First-principles data

DFT (PBEsol) run on cubic intermetallic TaMo2 (space group Fd-3m) finished: electronic density of states near the Fermi level (within about 0.2 eV) = 1.061 states/eV per atom, G_Hill = 56.02 GPa, E_VRH = 156.4 GPa, elastic constant C11 = 305.1 GPa, elastic constant C12 = 223.4 GPa, elastic constant C44 = 69.19 GPa
HSE06 hybrid DFT run on orthorhombic intermetallic VWAuPt (space group Pmmm), lattice parameters set to VWRhPt values finished: electronic density of states near the Fermi level (within about 0.2 eV) = 0.706 states/eV per atom, average Fermi velocity = 3.917 10⁵ m/s
SG4 run on Zr2Mo2CN (space group P2/m) finished: electronic density of states near the Fermi level (within about 0.2 eV) = 0.437 states/eV per atom
r2SCAN meta-GGA run on hexagonal VTaCN (space group P-6m2) finished: electronic density of states near the Fermi level (within about 0.2 eV) = 0.524 states/eV per atom, average Fermi velocity = 4.611 10⁵ m/s, intraband plasma frequency ωp (isotropic average) = 5.333 eV, intraband plasma energy for polarisation parallel to the basal plane = 4.521 eV, bare c-axis plasma frequency ωp,c = 6.667 eV, ρ × λ (directional average) = 8.392 10⁻¹⁶ Ω m²
r2SCAN meta-GGA run on tetragonal intermetallic Zr2Al3 (space group P4/m) finished: electronic density of states near the Fermi level (within about 0.2 eV) = 0.483 states/eV per atom
r2SCAN meta-GGA run on monoclinic intermetallic MgRhZn (space group Pm) finished: electronic density of states near the Fermi level (within about 0.2 eV) = 0.319 states/eV per atom
HSE12s run on Ca2PdNiZn (space group Imm2), -1.5% biaxial strain in the (001) plane finished: electronic density of states near the Fermi level (within about 0.2 eV) = 0.337 states/eV per atom, E_strained − E_unstrained = 2.682 meV atom⁻¹, average in-plane stress (σxx + σyy)/2 (tensile > 0) = -1.435 GPa
N12 run on cubic intermetallic Sr2Ir (space group Fm-3m) finished: electronic density of states near the Fermi level (within about 0.2 eV) = 0.891 states/eV per atom, average Fermi velocity = 3.572 10⁵ m/s
WC run on tetragonal intermetallic YZnNiPb2 (space group I-4m2) finished: electronic density of states near the Fermi level (within about 0.2 eV) = 0.304 states/eV per atom
TPSS run on TiS (space group P-6m2) finished: electronic density of states near the Fermi level (within about 0.2 eV) = 0.171 states/eV per atom, average Fermi velocity = 2.322 10⁵ m/s
rVV10 run on trigonal Hf3Se4Te2 (space group P-3m1) finished: electronic density of states near the Fermi level (within about 0.2 eV) = 0.203 states/eV per atom, G_Hill = 20.49 GPa, E_VRH = 50.76 GPa, elastic constant C11 = 91.56 GPa, elastic constant C12 = 19.04 GPa, elastic constant C13 = 12.75 GPa
r2SCAN meta-GGA run on trigonal intermetallic Mn2Fe7 (space group P-31m) (remark: not the ground state; doubtful) finished: electronic density of states near the Fermi level (within about 0.2 eV) = 1.569 states/eV per atom
r2SCAN+SOC run on trigonal Y3AsTe2 (space group P-3m1), (0001)-plane biaxial strain: +1.5% finished: electronic density of states near the Fermi level (within about 0.2 eV) = 0.444 states/eV per atom, E_strained − E_unstrained = 3.953 meV atom⁻¹, average in-plane stress (σxx + σyy)/2 (tensile > 0) = 1.473 GPa
HSE06+D3(BJ) run on Ti3S2Se4 (space group P3m1) finished: electronic density of states near the Fermi level (within about 0.2 eV) = 0.118 states/eV per atom
DFT-LDA run on rhombohedral intermetallic Sc2ZnAl3 (space group R-3m), (0001)-plane biaxial strain: +1.5% finished: electronic density of states near the Fermi level (within about 0.2 eV) = 0.718 states/eV per atom, E_strained − E_unstrained = 5.320 meV atom⁻¹, average in-plane stress (σxx + σyy)/2 (tensile > 0) = 3.197 GPa
DFT (PBEsol) run on tetragonal intermetallic Ni8Sn (space group I4/mmm), +3% biaxial (001) strain at constant perpendicular cell length finished: electronic density of states near the Fermi level (within about 0.2 eV) = 1.546 states/eV per atom, spin polarization P close to the Fermi level = -57.98 %, largest on-site spin moment = 0.430 Bohr magnetons, E_strained − E_unstrained = 26.34 meV atom⁻¹, average in-plane stress (σxx + σyy)/2 (tensile > 0) = 11.47 GPa
r2SCAN meta-GGA run on trigonal intermetallic MnNi3Ga2 (space group P-3m1), (0001)-plane biaxial strain: +0.75% finished: electronic density of states near the Fermi level (within about 0.2 eV) = 0.590 states/eV per atom, spin polarization P close to the Fermi level = -29.71 %, largest on-site spin moment = 3.823 Bohr magnetons, E_strained − E_unstrained = 1.528 meV atom⁻¹, average in-plane stress (σxx + σyy)/2 (tensile > 0) = 2.591 GPa
PBEsol+SOC run on orthorhombic intermetallic VAu2 (space group Immm) (remark: not the ground state) finished: electronic density of states near the Fermi level (within about 0.2 eV) = 1.099 states/eV per atom, largest on-site spin moment = 1.478 Bohr magnetons, max. abs. orbital moment on a single atom = 0.082 Bohr magnetons
DFT (PBEsol) run on Co5Li (space group P4/mmm) finished: electronic density of states near the Fermi level (within about 0.2 eV) = 0.983 states/eV per atom, spin polarization P close to the Fermi level = -67.20 %, G_Hill = 72.86 GPa, E_VRH = 186.0 GPa, elastic constant C11 = 318.6 GPa, elastic constant C12 = 42.39 GPa
HSE06 hybrid DFT run on HfCoCuSi2 (space group I-4m2), on the lattice of HfRhCuSi2 finished: electronic density of states near the Fermi level (within about 0.2 eV) = 0.465 states/eV per atom
r2SCAN meta-GGA run on rhombohedral Ti4C3 (titanium carbide) (space group R3m), lattice parameters set to Mo4C3 values finished: electronic density of states near the Fermi level (within about 0.2 eV) = 0.501 states/eV per atom
r2SCAN meta-GGA run on trigonal intermetallic La2PdAl6 (space group P-3m1) finished: electronic density of states near the Fermi level (within about 0.2 eV) = 0.556 states/eV per atom
HSE06 hybrid DFT run on D022 NbPd3 (space group I4/mmm), shear strain of +5.4% between the [110] and [001] directions finished: electronic density of states near the Fermi level (within about 0.2 eV) = 0.336 states/eV per atom, average Fermi velocity = 5.925 10⁵ m/s, E_strained − E_unstrained = 16.01 meV atom⁻¹, σ_shear = 6.285 GPa
vdW-DF3-opt2 run on orthorhombic intermetallic Nb3V2Cr (space group Cmmm), (001)-plane biaxial strain: +3.6% finished: electronic density of states near the Fermi level (within about 0.2 eV) = 1.437 states/eV per atom
HSEsol run on hexagonal intermetallic Ti6CuSn2 (space group P-62m) finished: electronic density of states near the Fermi level (within about 0.2 eV) = 0.678 states/eV per atom
DFT (PBEsol) run on cubic intermetallic HfZrMn4 (space group F-43m) finished: electronic density of states near the Fermi level (within about 0.2 eV) = 1.074 states/eV per atom, spin polarization P close to the Fermi level = 36.75 %, G_Hill = 55.82 GPa, E_VRH = 153.6 GPa, elastic constant C11 = 281.8 GPa, elastic constant C12 = 168.5 GPa
r2SCAN meta-GGA run on monoclinic PtTe5 (platinum telluride) (space group P2/m), shear strain of +2.25% between the [010] and [100] directions finished: electronic density of states near the Fermi level (within about 0.2 eV) = 0.231 states/eV per atom, E_strained − E_unstrained = 1.489 meV atom⁻¹, σ_shear = 0.729 GPa
DFT-LDA run on tetragonal Ba2AuTlO4 (barium gold thallium oxide) (space group P4/mmm) finished: electronic density of states near the Fermi level (within about 0.2 eV) = 0.044 states/eV per atom
AM05 run on rhombohedral intermetallic SrNiAuGa (space group R3m) finished: electronic density of states near the Fermi level (within about 0.2 eV) = 0.517 states/eV per atom, average Fermi velocity = 6.095 10⁵ m/s
BEEF-vdW run on cubic MoGe (molybdenum germanide) (space group P213) finished: electronic density of states near the Fermi level (within about 0.2 eV) = 0.772 states/eV per atom
HISS run on TiCu2Al (space group Fm-3m), -1.6% biaxial strain in the (001) plane finished: electronic density of states near the Fermi level (within about 0.2 eV) = 0.316 states/eV per atom, average Fermi velocity = 6.730 10⁵ m/s, E_strained − E_unstrained = 3.134 meV atom⁻¹, average in-plane stress (σxx + σyy)/2 (tensile > 0) = -2.291 GPa
DFT (PBEsol) run on orthorhombic dititanium oxide (space group Pnnm) finished: electronic density of states near the Fermi level (within about 0.2 eV) = 0.395 states/eV per atom, intraband plasma frequency ωp (isotropic average) = 2.661 eV, ρ × λ (directional average) = 23.21 10⁻¹⁶ Ω m²